First-principles data

HSE06 gives the neutral Pt vacancy (next to 4 Mg and 5 Sc) in Pt₂Sc₃Mg (space group Pmc2₁) (24-atom cell, μ_i = μ_i(pure element)) (remark: doubtful: it includes the strain energy of another functional's geometry) a defect formation enthalpy ΔH_f of 3.34 eV.

HSE06 predicts that the neutral Hf vacancy in Bi₂Ni₂HfMg (space group Fdd2) (24-atom cell, μ_i = μ_i(pure element)) (remark: doubtful: it includes the strain energy of another functional's geometry) has a defect formation enthalpy ΔH_f of 2.80 eV.

r2SCAN gives the neutral Si vacancy (site 1 of 3) in Ru₆GeSi₅ (space group Pmmm) (24-atom cell, μ_i = μ_i(pure element)) a defect formation enthalpy ΔH_f of 1.32 eV.

N12 predicts that a neutral Ge-on-Ta antisite defect (6-fold site) in Ta₃Ti₃Ge₄ (space group C2) (30-atom cell, μ_i = μ_i(pure element)) (remark: doubtful: it includes the strain energy of another functional's geometry) has a defect formation enthalpy ΔH_f of 2.72 eV.